* an O vacancy holding one H in amorphous InGaZnO4 of low density (5.24 g/cm³), charge -1, with H bonded to Ga at 1.69 Å, Ga at 1.82 Å, and 2.59 Å from the nearest O: DFT-r2SCAN (remark: a learned potential made the glass; this method's wavenumbers just missed their lab check) highest H vibrational frequency in the harmonic approximation 1442 1/cm, QTAIM charge of H -0.47 e